Simulation summary

* P [Imma]: r2SCAN meta-GGA states at the Fermi level per eV per atom of its element (P 3p) 0.055
* Nb5RuIr4 [P4/mmm]: r2SCAN meta-GGA states at the Fermi level per eV per atom of its element (Nb 4d) 0.96, states at the Fermi level per eV per atom of its element (Ru 4d) 0.99, states at the Fermi level per eV per atom of its element (Ir 5d) 0.42
* W2Rh9Ga [P4/mmm]: r2SCAN meta-GGA states at the Fermi level per eV per atom of its element (W 5d) 0.34, states at the Fermi level per eV per atom of its element (Rh 4d) 0.55, states at the Fermi level per eV per atom of its element (Ga 4s) 0.064, states at the Fermi level per eV per atom of its element (Ga 4p) 0.13
* MgZrSb [P4/nmm]: r2SCAN meta-GGA states at the Fermi level per eV per atom of its element (Zr 4d) 0.61, states at the Fermi level per eV per atom of its element (Sb 5s) 0.001, states at the Fermi level per eV per atom of its element (Sb 5p) 0.041
* Ba6Rh5O16 [Cmce]: r2SCAN meta-GGA states at the Fermi level per eV per atom of its element (Ba 5d) 0.036, states at the Fermi level per eV per atom of its element (Rh 4d) 0.66, states at the Fermi level per eV per atom of its element (O 2p) 0.19
* MoB3 [R-3m]: r2SCAN meta-GGA states at the Fermi level per eV per atom of its element (Mo 4d) 0.21, states at the Fermi level per eV per atom of its element (B 2p) 0.064
* Ti4GaAl5 [P4/m]: r2SCAN meta-GGA states at the Fermi level per eV per atom of its element (Ti 3d) 1.07, states at the Fermi level per eV per atom of its element (Ga 4s) 0.010, states at the Fermi level per eV per atom of its element (Ga 4p) 0.18, states at the Fermi level per eV per atom of its element (Al 3p) 0.17
* Sc2AuSe [R-3m]: r2SCAN meta-GGA states at the Fermi level per eV per atom of its element (Sc 3d) 0.69, states at the Fermi level per eV per atom of its element (Au 5d) 0.045, states at the Fermi level per eV per atom of its element (Se 4p) 0.071
* SrFePu2N4 [Cmcm]: r2SCAN meta-GGA states at the Fermi level per eV per atom of its element (Sr 4d) 0.089, states at the Fermi level per eV per atom of its element (Fe 3d) 0.39, states at the Fermi level per eV per atom of its element (Pu 6d) 0.097, states at the Fermi level per eV per atom of its element (Pu 5f) 0.95, states at the Fermi level per eV per atom of its element (N 2p) 0.062
* Y2NiIn2Sn4 [Cmmm]: r2SCAN meta-GGA states at the Fermi level per eV per atom of its element (Y 4d) 0.61, states at the Fermi level per eV per atom of its element (Ni 3d) 0.37, states at the Fermi level per eV per atom of its element (In 5s) 0.051, states at the Fermi level per eV per atom of its element (In 5p) 0.35, states at the Fermi level per eV per atom of its element (Sn 5s) 0.026, states at the Fermi level per eV per atom of its element (Sn 5p) 0.28
* Tl3InCr2Se6 [C2/m]: r²SCAN+rVV10 states at the Fermi level per eV per atom of its element (Tl 6s) 0.014, states at the Fermi level per eV per atom of its element (Tl 6p) 0.036, states at the Fermi level per eV per atom of its element (In 5s) 0.017, states at the Fermi level per eV per atom of its element (In 5p) 0.001, states at the Fermi level per eV per atom of its element (Cr 3d) 0.074, states at the Fermi level per eV per atom of its element (Se 4p) 0.036
* Ta2Cr3Co [R-3m]: r2SCAN meta-GGA states at the Fermi level per eV per atom of its element (Ta 5d) 0.57, states at the Fermi level per eV per atom of its element (Cr 3d) 0.70, states at the Fermi level per eV per atom of its element (Co 3d) 0.73
* CrGeAsO [Pmc2_1]: r2SCAN meta-GGA states at the Fermi level per eV per atom of its element (Cr 3d) 0.71, states at the Fermi level per eV per atom of its element (Ge 4s) 0.071, states at the Fermi level per eV per atom of its element (Ge 4p) 0.14, states at the Fermi level per eV per atom of its element (As 4s) 0.023, states at the Fermi level per eV per atom of its element (As 4p) 0.20, states at the Fermi level per eV per atom of its element (O 2p) 0.15
* La2CoNi2 [Immm]: r2SCAN meta-GGA states at the Fermi level per eV per atom of its element (La 5d) 0.74, states at the Fermi level per eV per atom of its element (La 4f) 0.066, states at the Fermi level per eV per atom of its element (Co 3d) 0.41, states at the Fermi level per eV per atom of its element (Ni 3d) 0.39
* Ho2Ti3Si4 [P4_12_12]: r2SCAN meta-GGA states at the Fermi level per eV per atom of its element (Ho 5d) 0.60, states at the Fermi level per eV per atom of its element (Ti 3d) 1.18, states at the Fermi level per eV per atom of its element (Si 3p) 0.11
* La6Ir3Au2 [C2/m]: r2SCAN meta-GGA states at the Fermi level per eV per atom of its element (La 5d) 0.58, states at the Fermi level per eV per atom of its element (La 4f) 0.060, states at the Fermi level per eV per atom of its element (Ir 5d) 0.081, states at the Fermi level per eV per atom of its element (Au 5d) 0.023